crystal & case & functional & remark & σMT(E = 100 eV) [Å²] & σMT(E = 300 eV) [Å²] & σMT(E = 1000 eV) [Å²] & σMT(E = 3000 eV) [Å²] \\
\hline
free pair of neutral niobium and silver atoms & vs. Ecm, classical scattering on the repulsive part of V(r), lowest state found & scalar-relativistic ωB97M-V & not checked against measurements & 4.80 & 3.10 & 1.80 & 0.969 \\
free pair of neutral rhodium and thallium atoms & vs. Ecm, classical scattering on the repulsive part of V(r), lowest state found & scalar-relativistic Hartree-Fock & not checked against measurements & 5.76 & 3.70 & 2.12 & 1.20 \\
free pair of neutral neon and chromium atoms & vs. Ecm, classical scattering on the repulsive part of V(r), lowest state found & scalar-relativistic MP2 & not checked against measurements & 2.59 & 1.36 & 0.654 & 0.290 \\
free pair of neutral cadmium and gold atoms & vs. Ecm, classical scattering on the repulsive part of V(r), lowest state found & scalar-relativistic LDA & not checked against measurements & 5.66 & 3.71 & 2.14 & 1.21 \\